Simulation summary

Crystal, Space group, Case, Theory, Remark, Result, measured
Hf2WSiO8, "Pm, No. 6", -, PW91, -, electronic density of states near the Fermi level (within about 0.4 eV) 0.231 states/eV per atom, -
indium oxide, "Pnma, No. 62", -, GGA-PBEsol, doubtful: it includes the strain energy of another functional's geometry, heat of formation -1.46 eV atom⁻¹, In2O3 (Ia-3): formation enthalpy -221.3 kcal/mol (298 K)
AgSn2 intermetallic, "P6/mmm, No. 191", at 2 GPa, AM05, -, calculated band gap 0.00 eV, -
Hf4SnGeSi2O16, P-4m2, "+1.6% uniaxial strain along [001], other dimensions held", GGA-PBEsol, -, calculated smallest direct gap 3.473 eV, -
SrTi2ZrO6, P4/mmm, -, GGA-PBE, doubtful: it includes the strain energy of another functional's geometry, heat of formation -2.78 eV atom⁻¹, -
SrSnS3, Pnma, +4.5% uniaxial strain along [100], GGA-PBE, -, conduction-band effective mass 0.56 m_0, -
tin silicide (SnSi11), "Cm, No. 8", -, GGA-PBEsol, -, average volume per atom 21.0 A^3/atom, -
L10 TiGa, -, -, WC, -, electronic density of states near the Fermi level (within about 0.2 eV) 0.733 states/eV per atom; average band velocity magnitude at EF 4.146 10⁵ m/s, -
gallium aluminum nitride (GaAlN2), "P3m1, No. 156", -1.6% (0001) biaxial strain, GLLB-SC, -, harmonic mean of the directional hole effective masses 0.718 m_0, -
WSTe, "P-3m1, No. 164", "P-3m1 ordering, 15% unlike pairs", SCAN, doubtful: it includes the strain energy of another functional's geometry, heat of formation -0.34 eV atom⁻¹, -
FeNiB2, Pmn21, +4.5% shear strain between [001] and [010], GGA-PBE, -, average nearest-neighbor distance 1.959 angstrom; minimum distance from B to its nearest neighbors 1.837 angstrom; maximum first-shell bond length around boron 2.215 angstrom, -
cadmium zinc telluride (CdZnTe2), "P3m1, No. 156", -, GGA-PBEsol, -, calculated smallest direct gap 0.762 eV, -
K2Te, Fm-3m, +5.4% shear strain between [001] and [110], PET-MAD-S 1.6 (machine-learned potential), -, total energy per atom referenced to zero strain 2.563 meV per atom; shearing stress 0.347 GPa, -
Zn6S2Se3Te, "Cm, No. 8", -1.2% uniaxial strain parallel to [010], GGA-PBEsol, -, conduction-band effective mass 0.11 m_0, -
zinc-blende gallium bismuthide, -, -3% biaxial (110) strain at constant perpendicular cell length, GGA-PBE, -, electronic density of states near the Fermi level (within about 0.2 eV) 0.107 states/eV per atom; total energy per atom referenced to zero strain 17.42 meV per atom; average in-plane stress (tensile positive) -2.875 GPa, -
Tl3SbS3, "R3m, No. 160", -, r²SCAN, doubtful: it includes the strain energy of another functional's geometry, heat of formation -0.43 eV atom⁻¹, -